{"compound": "2H-WSe₂", "system": "(0001) biaxial strain, ε = +3%", "method": "GFN1-xTB (tight binding)", "lowest zone-centre optic mode frequency (negative when imaginary) [1/cm]": 20.54}
{"compound": "ScGa3C3", "space_group": "P63/mmc", "method": "PBE", "lowest zone-centre optic mode frequency (negative when imaginary) [1/cm]": 73.31}
{"compound": "Pb₂Zr₂P₃Cl₃", "space_group": "P6̄m2, no. 187", "method": "PBE", "lowest zone-centre optic mode frequency (negative when imaginary) [1/cm]": -52.12}
{"compound": "TiIn", "space_group": "P4/mmm, no. 123", "method": "PW91", "lowest zone-centre optic mode frequency (negative when imaginary) [1/cm]": 160.7}
{"compound": "half-Heusler TiCoSb", "system": "under an applied pressure of 2 GPa", "method": "PBEsol", "lowest zone-centre optic mode frequency (negative when imaginary) [1/cm]": 243.7}
{"compound": "Na₂GeO₂", "space_group": "P2₁2₁2₁, no. 19", "method": "SevenNet-l3i5+D3(BJ) (machine-learned potential)", "lowest zone-centre optic mode frequency (negative when imaginary) [1/cm]": 58.97}
{"compound": "SnSi₃Ge₄", "space_group": "Pmm2, no. 25", "system": "(001) biaxial strain, ε = -1%", "method": "GFN1-xTB (tight binding)", "lowest zone-centre optic mode frequency (negative when imaginary) [1/cm]": 45.06}
{"compound": "ZrSi₅C₅Sn", "space_group": "Cm, no. 8", "method": "MACE-MPA-0 (machine-learned potential)", "lowest zone-centre optic mode frequency (negative when imaginary) [1/cm]": 73.40}
{"compound": "TaNbP2", "space_group": "Imm2", "method": "r2SCAN", "lowest zone-centre optic mode frequency (negative when imaginary) [1/cm]": 159.4}
{"compound": "anti-K2NiF4-type Ca₄Sb₂O", "method": "PBEsol", "lowest zone-centre optic mode frequency (negative when imaginary) [1/cm]": 75.21}
{"compound": "AgCrTe2", "space_group": "R3m", "system": "+3% biaxial strain in the (0001) plane", "method": "SevenNet-l3i5 (machine-learned potential)", "lowest zone-centre optic mode frequency (negative when imaginary) [1/cm]": 53.31}
{"compound": "SiGe", "space_group": "P63mc", "system": "-3% biaxial strain in the (0001) plane", "method": "GFN1-xTB (tight binding)", "lowest zone-centre optic mode frequency (negative when imaginary) [1/cm]": 43.93}
{"compound": "SnPb5Ge6", "space_group": "P-4m2", "method": "PET-OMAD-S (machine-learned potential)", "lowest zone-centre optic mode frequency (negative when imaginary) [1/cm]": 10.85}
{"compound": "ZnSiCl6", "space_group": "R-3", "method": "MACE-MPA-0 (machine-learned potential)", "lowest zone-centre optic mode frequency (negative when imaginary) [1/cm]": 38.53}
{"compound": "zincblende ZnS", "system": "(001) plane strained biaxially by +3%, remaining dimensions unchanged", "method": "PBE", "lowest zone-centre optic mode frequency (negative when imaginary) [1/cm]": 234.7}
{"compound": "Cd2HgZnSe4", "space_group": "Cm", "method": "PBE", "lowest zone-centre optic mode frequency (negative when imaginary) [1/cm]": 24.58}
{"compound": "GaAl₃N₄", "space_group": "Pm, no. 6", "system": "(010) biaxial strain, ε = -1%", "method": "PBEsol", "lowest zone-centre optic mode frequency (negative when imaginary) [1/cm]": 172.8, "mean electronic dielectric constant ε_∞": 4.830, "static refractive index n(0) averaged over directions": 2.198}
{"compound": "Sn₂SeS₃", "system": "2D form, in-plane ε_xx = ε_yy = +1.5%", "method": "PBE", "lowest zone-centre optic mode frequency (negative when imaginary) [1/cm]": 65.02}
{"compound": "Zr₃Si₃N₈", "space_group": "Pm, no. 6", "method": "MACE-MPA-0 (machine-learned potential)", "lowest zone-centre optic mode frequency (negative when imaginary) [1/cm]": 33.68}
{"compound": "AlN", "space_group": "F-43m", "system": "-1% biaxial strain in the (111) plane", "method": "PBEsol", "lowest zone-centre optic mode frequency (negative when imaginary) [1/cm]": 662.1}
{"compound": "Ti₃Bi", "space_group": "P6₃/mmc, no. 194", "method": "r2SCAN", "remark": "doubtful: differences from other cells or methods may come from unequal k-meshes, smearings or other settings", "lowest zone-centre optic mode frequency (negative when imaginary) [1/cm]": 17.59}
{"compound": "α-SnS", "space_group": "Pnma, no. 62", "system": "(100) biaxial strain, ε = +2.4%", "method": "rVV10", "lowest zone-centre optic mode frequency (negative when imaginary) [1/cm]": 39.17}
{"compound": "Cd₃Zn₂S₅", "space_group": "I4/mmm, no. 139", "system": "constrained to the Mg₃Zn₂S₅ lattice", "method": "SevenNet-l3i5 (machine-learned potential)", "lowest zone-centre optic mode frequency (negative when imaginary) [1/cm]": -40.77}
{"compound": "B8 AlP", "system": "(0001) biaxial strain, ε = -0.5%", "method": "GFN1-xTB (tight binding)", "lowest zone-centre optic mode frequency (negative when imaginary) [1/cm]": 154.7}
{"compound": "LuScIn₂N₄", "space_group": "Cm, no. 8", "method": "PBE", "lowest zone-centre optic mode frequency (negative when imaginary) [1/cm]": 98.82}
{"compound": "Pd2SiGe", "space_group": "Pmc21", "method": "SevenNet-0 (machine-learned potential)", "lowest zone-centre optic mode frequency (negative when imaginary) [1/cm]": 52.68}
{"compound": "Al3NP2", "space_group": "P3m1", "method": "PET-OMat-S (machine-learned potential)", "lowest zone-centre optic mode frequency (negative when imaginary) [1/cm]": 90.24}
{"compound": "TiFe", "space_group": "Pm3̄m, no. 221", "system": "(001) plane strained biaxially by +3.6%, remaining dimensions unchanged", "method": "EAM (force field)", "lowest zone-centre optic mode frequency (negative when imaginary) [1/cm]": 230.2}
{"compound": "rutile GeO₂", "system": "uniaxial ε_[001] = +2%, ε_⊥ = 0", "method": "LDA", "lowest zone-centre optic mode frequency (negative when imaginary) [1/cm]": 156.4}
{"compound": "cubic Laves phase SrPd2", "space_group": "Fd-3m", "method": "PBE", "lowest zone-centre optic mode frequency (negative when imaginary) [1/cm]": 80.05}
{"compound": "Cd₃SeTe₂", "space_group": "P3m1, no. 156", "system": "under an applied pressure of 1.5 GPa", "method": "bond-order (force field)", "lowest zone-centre optic mode frequency (negative when imaginary) [1/cm]": 36.13}
{"compound": "Pb₂SnTiO₆", "space_group": "Pm, no. 6", "method": "MACE-MPA-0 (machine-learned potential)", "lowest zone-centre optic mode frequency (negative when imaginary) [1/cm]": -41.16}